Computed values

Within r²SCAN with HSE06 band edges, a Zr substitutional on Y in huntite-type YAl3(BO3)4 is found to have a zero-phonon line energy E_ZPL for capture of a hole by the defect with charge 0 of 4.74 eV, an E_rel (h⁺ capture at q = 0) of 1.06 eV, a mean phonon energy ħω for hole capture at q = 0 of 87 meV, a lower limit of the Huang-Rhys parameter for hole capture at q = 0 of 12.3, a crossing-point barrier for nonradiative multiphonon hole capture by the center in charge state 0 of 3.17 eV and a vertical emission energy for radiative hole capture by the 0 state of 3.68 eV.
Within r²SCAN, a random mixed crystal of Zn0.933Pb0.067S [F-43m] (remark: The cell didn't keep the structure that is given, since its atoms moved up to 1.1 Å from their sites, so its values are those of a distorted form) is found to have a mean bond length dav(Zn–S) of 2.34 Å and a mean bond length dav(Pb–S) of 2.78 Å.
Within r²SCAN with HSE06 band edges, a Sr self-interstitial in Sr2TaN3 [C2/c] (growth conditions giving the lowest defect formation energy) (remark: further charges may be stable) is found to have a formation energy ΔEf with the Fermi level at the center of the bandgap of 1.93 eV.
Within r²SCAN+rVV10 with HSE06 band edges, a Se antisite on the Cd site in CdZnSe2 [P3m1] (remark: further charges may be stable) is found to have a charge-state transition level (+/2+) referenced to the VBM of 0.21 eV, a charge-state transition level (+/2+) under the CBM of 1.55 eV, a charge-state transition level (0/+) referenced to the VBM of 0.53 eV, a charge-state transition level (0/+) under the CBM of 1.23 eV, a charge-state transition level (2−/0) referenced to the VBM of 1.35 eV and a charge-state transition level (2−/0) under the CBM of 0.41 eV.
The (1110) surface of Mg3Hg2Se5 [I-4m2] (ending in Mg3Hg2Se5 over Mg3Hg2Se5) was studied in r²SCAN+rVV10, where its directionally averaged tensile surface stress equals 0.2 N/m.
Within HSE, the complex formed by a C substitutional on N and a vacant N site in sinoite (Si2N2O) (remark: C_N–v_N can rearrange into a lower defect; v_N(0) can rearrange into a lower defect; v_N can rearrange into a lower defect) is found to have an Eb (> 0 is attractive) for C(N) (q = -1) + Va(N) (q = 0) → (C(N)–Va(N)) (q = -1) of 0.45 eV.
Within HSE, the complex formed by a La substitutional on Hf and a Si substitutional on Hf in ferroelectric orthorhombic HfO2 (remark: the host may rearrange around La_Hf–Si_Hf(+2); the host may rearrange around La_Hf(+2)) is found to have an Eb (> 0 is attractive) for Fermi level at the host's own trapped hole's level of 0.42 eV.
A B substitutional on O in zircon-type HfSiO4 was studied in DD-RSH-CAM (remark: further charges may be stable), where its zero-phonon line energy E_ZPL for capture of a hole by the defect with charge 0 equals 5.65 eV, its E_rel (h⁺ capture at q = 0) equals 2.50 eV, its mean phonon energy ħω for hole capture at q = 0 equals 45 meV, its lower limit of the Huang-Rhys parameter for hole capture at q = 0 equals 56.0, its crossing-point barrier for nonradiative multiphonon hole capture by the center in charge state 0 equals 0.99 eV and its vertical emission energy for radiative hole capture by the 0 state equals 3.14 eV.
A (101)-oriented surface of La2Sc2O5 [Imma] (top layer La4O3, then 2 O) was studied in r²SCAN, where its workfunction equals 2.35 eV.
Within r²SCAN with HSE06 band edges, a F substitutional on O in y-Y2Si2O7 (defect at 4f (0.33, 0.08, 0.59), synthesis conditions under which it forms most readily) (remark: further charges may be stable) is found to have a formation energy ΔEf with the Fermi level at the center of the bandgap of 0.52 eV.
Within r²SCAN, a (103)-oriented surface of Sr3Sc2O6 [I4/mmm] (top layer Sr, then 2 O) is found to have an out-of-plane displacement of outer strontium atoms (positive away from the slab centre) of -0.42 Å.
A S antisite on the F site in BaAuSF [Cmme] was studied in r²SCAN with HSE06 band edges (remark: further charges may be stable), where its number of unpaired spins in charge state 0 equals 1 and its number of unpaired spins in charge state -1 equals 0.00.
The complex formed by a Si substitutional on La and a Zr substitutional on La in A-type La2O3 was studied in r²SCAN (remark: the host may rearrange around Si_La–Zr_La(0)), where its charge-state transition level (0/2+) referenced to the VBM equals 3.67 eV.
A (10-2)-oriented surface of W17O47 [P2/m] (top layer O, then O) was studied in r²SCAN, where its workfunction equals 4.97 eV.
Within HSE, a (110)-oriented surface of SrAlO(BO3) [Pccn] (top layer O, then O, from the bulk band edges) is found to have a CBM depth below vacuum of 2.20 eV.
Within HSE, a (001)-oriented surface of SrP7 [P2_1/c] (top layer P, then P, P, P, P and P, from the bulk band edges) is found to have a CBM depth below vacuum of 4.07 eV.